First-principles data

## gas-phase reaction ZnMe2(NH3) → ZnMe2 + NH3
a collision-limit estimate on CCSD(T)//PBE0-D3(BJ) results
remark: not checked against measurements
log10 of an upper bound on the high-pressure rate constant in s⁻¹ (200 °C): 12.1
log10 of an upper bound on the high-pressure rate constant in s⁻¹ (300 °C): 12.6
log10 of an upper bound on the high-pressure rate constant in s⁻¹ (400 °C): 13.0

## gas-phase reaction GaMe2(OH) → GaMe(OH) + Me
a collision-limit estimate on PBE0-D3(BJ) results
remark: not checked against measurements
log10 of an upper bound on the high-pressure rate constant in s⁻¹ (200 °C): -15.2
log10 of an upper bound on the high-pressure rate constant in s⁻¹ (300 °C): -9.3
log10 of an upper bound on the high-pressure rate constant in s⁻¹ (400 °C): -5.3

## the gas-phase reaction ReCp(C2H4)(CO)2 → ReCp(C2H4)(CO) + CO
a collision-limit estimate on ωB97M-V//PBE0-D3(BJ) results
remark: not checked against measurements
log10 of an upper bound on the high-pressure rate constant in s⁻¹ (200 °C): -7.5
log10 of an upper bound on the high-pressure rate constant in s⁻¹ (300 °C): -3.1
log10 of an upper bound on the high-pressure rate constant in s⁻¹ (400 °C): 0.1

## the gas-phase reaction SiMe2(NMe2)2 → SiMe2(NMe2) + NMe2
a collision-limit estimate on ωB97M-V//PBE0-D3(BJ) results
remark: not checked against measurements
log10 of an upper bound on the high-pressure rate constant in s⁻¹ (200 °C): -24.5
log10 of an upper bound on the high-pressure rate constant in s⁻¹ (300 °C): -16.7
log10 of an upper bound on the high-pressure rate constant in s⁻¹ (400 °C): -11.2

## gas-phase reaction SeHI → SeH + I
a collision-limit estimate on r2SCAN-D4//PBE0-D3(BJ) results
remark: not checked against measurements; spin-orbit coupling is treated only roughly
log10 of an upper bound on the high-pressure rate constant in s⁻¹ (200 °C): -3.5
log10 of an upper bound on the high-pressure rate constant in s⁻¹ (300 °C): -0.3
log10 of an upper bound on the high-pressure rate constant in s⁻¹ (400 °C): 2.0

## gas-phase reaction ZnCl(iPr-amd) → ZnCl + iPr-amd, iPr-amd: N,N'-diisopropylacetamidinato
a collision-limit estimate on PBE0-D3(BJ) results
remark: not checked against measurements
log10 of an upper bound on the high-pressure rate constant in s⁻¹ (200 °C): -20.2
log10 of an upper bound on the high-pressure rate constant in s⁻¹ (300 °C): -13.3
log10 of an upper bound on the high-pressure rate constant in s⁻¹ (400 °C): -8.5

## gas-phase reaction [InH2(SMe)]2 → 2 InH2(SMe)
a collision-limit estimate on ωB97M(2)//PBE0-D3(BJ) results
remark: not checked against measurements
log10 of an upper bound on the high-pressure rate constant in s⁻¹ (200 °C): 1.3
log10 of an upper bound on the high-pressure rate constant in s⁻¹ (300 °C): 4.4
log10 of an upper bound on the high-pressure rate constant in s⁻¹ (400 °C): 6.6

## gas-phase reaction Mo(PF3)3 → Mo(PF3)2 + PF3
a collision-limit estimate on ωB97M-V//PBE0-D3(BJ) results
remark: not checked against measurements; a ground state's spin is unsure
log10 of an upper bound on the high-pressure rate constant in s⁻¹ (200 °C): -6.0
log10 of an upper bound on the high-pressure rate constant in s⁻¹ (300 °C): -1.3
log10 of an upper bound on the high-pressure rate constant in s⁻¹ (400 °C): 2.0

## gas-phase reaction HfF2Cl2 → HfFCl2 + F
a collision-limit estimate on ωB97M-V//PBE0-D3(BJ) results
remark: not checked against measurements
log10 of an upper bound on the high-pressure rate constant in s⁻¹ (200 °C): -55.6
log10 of an upper bound on the high-pressure rate constant in s⁻¹ (300 °C): -42.9
log10 of an upper bound on the high-pressure rate constant in s⁻¹ (400 °C): -34.0

## gas-phase reaction NiCl2(cod) → NiCl2 + cod, cod: 1,5-cyclooctadiene
a collision-limit estimate on ωB97M(2)//PBE0-D3(BJ) results
remark: not checked against measurements; a ground state's spin is unsure
log10 of an upper bound on the high-pressure rate constant in s⁻¹ (200 °C): 3.9
log10 of an upper bound on the high-pressure rate constant in s⁻¹ (300 °C): 6.4
log10 of an upper bound on the high-pressure rate constant in s⁻¹ (400 °C): 8.1

## the gas-phase reaction Si(NMe2)2(OiPr)2 → Si(NMe2)2(OiPr) + OiPr
a collision-limit estimate on ωB97M-V//PBE0-D3(BJ) results
remark: not checked against measurements
log10 of an upper bound on the high-pressure rate constant in s⁻¹ (200 °C): -37.3
log10 of an upper bound on the high-pressure rate constant in s⁻¹ (300 °C): -27.1
log10 of an upper bound on the high-pressure rate constant in s⁻¹ (400 °C): -19.9

## gas-phase reaction SeCl(SMe) → SeCl + SMe
a collision-limit estimate on r2SCAN-D4//PBE0-D3(BJ) results
remark: not checked against measurements
log10 of an upper bound on the high-pressure rate constant in s⁻¹ (200 °C): -9.3
log10 of an upper bound on the high-pressure rate constant in s⁻¹ (300 °C): -4.6
log10 of an upper bound on the high-pressure rate constant in s⁻¹ (400 °C): -1.4